Computed values

Within r2SCAN meta-GGA, a (110) slab of tetragonal ordered Hf0.2Zr0.8C (I4/mmm, tetragonal) (outermost layer HfZr4C5, subsurface HfZr4C5) is found to have a direction-averaged surface stress (tensile positive) of 2.9 N/m.
A (100) slab of tetragonal Ni3Pt (P4/mmm, tetragonal) (outermost layer half a layer of Ni, subsurface NiPt) was studied in r2SCAN meta-GGA, where its direction-averaged surface stress (tensile positive) equals 1.0 N/m.
A (112) slab of tetragonal Al4Au3GaSr2 (P-4m2, tetragonal) (outermost layer AuAl, subsurface Sr2AuGaAl2) was studied in r2SCAN meta-GGA, where its direction-averaged surface stress (tensile positive) equals 0.9 N/m.
Within r2SCAN meta-GGA, the (10-10) surface of hexagonal La(OH)3 (P63/m) (ending in O over 2 H) is found to have a direction-averaged surface stress (tensile positive) of 0.3 N/m.
Within r2SCAN meta-GGA, a (001) slab of tetragonal La3Si2 (P4/mbm, tetragonal) (outermost layer half a layer of La, subsurface LaSi2) is found to have a direction-averaged surface stress (tensile positive) of 1.3 N/m.
Within r2SCAN meta-GGA, a (001) slab of brannerite-type MgO6V2 (outermost layer O, subsurface V) is found to have a direction-averaged surface stress (tensile positive) of 3.5 N/m.
Within r2SCAN meta-GGA, a (103) slab of tetragonal Au2GdSi2 (I4/mmm, tetragonal) (outermost layer Au, subsurface Si) is found to have a direction-averaged surface stress (tensile positive) of 1.2 N/m.
A (0001) slab of trigonal Ba6CuPd (P-31c, trigonal) (outermost layer half a layer of Cu, subsurface 3 Ba) was studied in r2SCAN meta-GGA, where its direction-averaged surface stress (tensile positive) equals -0.1 N/m.
A (001) slab of triclinic Ag2O11Te4 (P-1, triclinic) (outermost layer half a layer of Te, subsurface Ag) was studied in r2SCAN meta-GGA, where its direction-averaged surface stress (tensile positive) equals 1.5 N/m.
Within r²SCAN+rVV10, a (210) slab of tetragonal As4Ba4Hf (P4_2/nmc, tetragonal) (outermost layer Ba (out of BaAs), subsurface As (out of BaAs), Ba (out of BaAs), As (out of BaAs), Ba (out of BaAs), Hf, As (out of BaAs) and BaAs) is found to have a direction-averaged surface stress (tensile positive) of 0.4 N/m.
Within r2SCAN meta-GGA, a (100) slab of monoclinic O12Rh2Y5 (C2/m, monoclinic) (outermost layer 2 Y, subsurface 2 O) is found to have a direction-averaged surface stress (tensile positive) of -0.3 N/m.
Within r2SCAN meta-GGA, a (101) slab of orthorhombic P2Sc3 (Pnma, orthorhombic) (outermost layer Sc, subsurface Sc and ScP2) is found to have a direction-averaged surface stress (tensile positive) of 0.7 N/m.
The (100) surface of Er2ReB6 (Pbam) (ending in B over half a plane of B and Er) was studied in r2SCAN meta-GGA, where its direction-averaged surface stress (tensile positive) equals 1.3 N/m.
A (110) slab of orthorhombic Mg2RhZn (Cmcm, orthorhombic) (outermost layer half a layer of Zn, subsurface Mg) was studied in r2SCAN meta-GGA, where its direction-averaged surface stress (tensile positive) equals 1.1 N/m.
A (101) slab of orthorhombic RhScSi2 (Pnma, orthorhombic) (outermost layer Sc, subsurface Si) was studied in r2SCAN meta-GGA, where its direction-averaged surface stress (tensile positive) equals 2.6 N/m.
Within r2SCAN meta-GGA, the (111) surface of Zr2Ir6B (Fm-3m) (ending in ZrIr3 over B) is found to have a direction-averaged surface stress (tensile positive) of 2.3 N/m.
A (001) slab of L10 PdZn (P4/mmm, tetragonal) (outermost layer half a layer of Zn, subsurface Pd) was studied in r2SCAN meta-GGA, where its direction-averaged surface stress (tensile positive) equals 0.3 N/m.
A (111) slab of orthorhombic AsGeTe2 (Pmmm, orthorhombic) (outermost layer half a layer of AsTe, subsurface GeTe) was studied in r²SCAN+rVV10, where its direction-averaged surface stress (tensile positive) equals 0.1 N/m.
A (001) slab of triclinic CCe3I5 (P-1, triclinic) (outermost layer I, subsurface I and I) was studied in r2SCAN meta-GGA, where its direction-averaged surface stress (tensile positive) equals 0.0 N/m.
The (001) surface of SnGeTe2 (Pnma) (ending in Sn over Te) was studied in r²SCAN+rVV10, where its direction-averaged surface stress (tensile positive) equals 0.4 N/m.
The (101) surface of C2H3CuN4S (P21/c) (ending in H (out of NH) over H (out of NH), C (out of CHS), HS (out of CHS), N (out of NH), CuCN, N, N (out of NH) and NH) was studied in r²SCAN+rVV10, where its direction-averaged surface stress (tensile positive) equals 0.0 N/m.
The (101) surface of LaNbO4 (I41/a) (ending in LaO over O) was studied in r2SCAN meta-GGA, where its direction-averaged surface stress (tensile positive) equals 0.7 N/m.
The (10-10) surface of Y3Mg3Ir2Pd (P-62m) (ending in half a plane of YMgPd over Mg) was studied in r2SCAN meta-GGA, where its direction-averaged surface stress (tensile positive) equals 1.2 N/m.
Within r²SCAN+rVV10, a (011) slab of orthorhombic LaSe3Yb (Cmcm, orthorhombic) (outermost layer Se, subsurface Se, Se and La2Yb2) is found to have a direction-averaged surface stress (tensile positive) of 0.9 N/m.
Within r2SCAN meta-GGA, a (111) slab of cubic Au2InU (Fm-3m, cubic) (outermost layer half a layer of In, subsurface Au) is found to have a direction-averaged surface stress (tensile positive) of 0.8 N/m.
Within r²SCAN+rVV10, the (110) surface of La3GaO (Pm-3m) (ending in half a plane of La over LaGaO) is found to have a direction-averaged surface stress (tensile positive) of 2.3 N/m.
A (101) slab of tetragonal ordered Ba0.25Sr0.75TiO3 (P4/mmm, tetragonal) (outermost layer half a layer of BaO, subsurface TiO2) was studied in r2SCAN meta-GGA, where its direction-averaged surface stress (tensile positive) equals 1.3 N/m.
A (100) slab of paramontroseite O2V (Pnma, orthorhombic) (outermost layer O, subsurface V) was studied in r2SCAN meta-GGA, where its direction-averaged surface stress (tensile positive) equals 0.5 N/m.
Within r2SCAN meta-GGA, a (10-11) slab of D019 MoRh3 (P6_3/mmc, hexagonal) (outermost layer 2 Rh, subsurface MoRh) is found to have a direction-averaged surface stress (tensile positive) of 3.8 N/m.
Within r2SCAN meta-GGA, a (110) slab of orthorhombic O4VW (Cmmm, orthorhombic) (outermost layer half a layer of V, subsurface O) is found to have a direction-averaged surface stress (tensile positive) of -2.6 N/m.
Within r²SCAN+rVV10, a (010) slab of orthorhombic As6Ca5Sn2 (Pbam, orthorhombic) (outermost layer Ca, subsurface As) is found to have a direction-averaged surface stress (tensile positive) of 0.5 N/m.
A (010) slab of orthorhombic B4WY (Pbam, orthorhombic) (outermost layer B, subsurface B and Y) was studied in r2SCAN meta-GGA, where its direction-averaged surface stress (tensile positive) equals 0.0 N/m.